Computed values

Crystal  System  Functional  Remark  Result
C2 on the (100) surface of rhodium  -  rev-vdW-DF2  this method missed its lab check  formation energy referenced to gas-phase CH4 and H2 3.14 eV
Mo(CH3C(O)CC(CH3)O)(acac) adsorbed on Mo(110) precovered with 11.4 O per nm²  1.75 nm² cell, acac: acetylacetonate  RPBE//rev-vdW-DF2  the same calculation in rev-vdW-DF2 missed its lab check on clean surfaces; the layer rearranges into a higher form than its reference, and a lower one may exist; an adsorbed state may be short-lived; the layer has a lower arrangement that the search missed  formation energy referenced to solid Mo and gas-phase CH4, H2O and H2 14.66 eV; change in E_ads with respect to the pristine surface (positive = less strongly bound) 3.84 eV
F-for-O substitution in amorphous Ga-Zn oxide with 2 Ga to every 1 Zn  in place of an O atom that was bonded to Ga at 1.84 and 1.88 Å and Zn at 1.96 Å, Fermi level at the bottom of the conduction band, with 1/2 F2 and 1/2 O2 as references  HISS  a learned potential made the glass; not checked against measurements; one site in one model; includes a lasting rearrangement of the glass  E_form, charge state +1 -0.05 eV
interstitial O atom in the vicinity of the a-Al2O3/a-In3GaZn2O8 interface  2.9 Å into the amorphous Al2O3 from interface 2, bonded to 2 Al + 1 In at charge +2, bonded to 2 Al + 1 Zn at charge -2, Fermi level at the VBM of amorphous In3GaZn2O8, against O2 molecules  DFT-r2SCAN  one site in one model; the defect moves or rebonds away from this site; not checked against measurements  E_form(q = 0) 1.06 eV
CH2CHCHC on the (0001) surface of cobalt  -  optB88-vdW//rev-vdW-DF2  the same calculation in rev-vdW-DF2 missed its lab check  formation energy referenced to gas-phase CH4 and H2 3.87 eV
CH3C(CH)CH3 on a tetragonal MoSi2(110) surface terminated by both Mo and Si atoms  -  optB88-vdW//rev-vdW-DF2  the same calculation in rev-vdW-DF2 missed its lab check  formation energy referenced to gas-phase CH4 and H2 2.59 eV
H_i defect in amorphous In-Ga-Sn oxide, cation ratio In:Ga:Sn = 4:1:1  mean over sites, EF = E_CBM, vs. ½H2  HSE06 (relaxed in HSE06)  a learned potential made the glass; not checked against measurements  E_form, charge state +1 -1.18 eV; q = -1 formation energy (hydride-only data for q = -1) 1.48 eV
interstitial O near the interface of SiO2 with the ±c faces of 4H-SiC  2.2 Å into the 4H-SiC from interface 2, the C face, (000-1), of 4H-SiC against SiO2, bonded to 3 Si at charge +2, bonded to 1 C + 2 Si at charge -2, Fermi level at the VBM of 4H-SiC, against O2 molecules  DFT-HSE06  one site in one model; includes a wider rearrangement of the stack; involves a charge that breaks a bond of the interface's own; the defect moves or rebonds away from this site; its depth differs with its charge; not checked against measurements  E_form(q = +1) -1.91 eV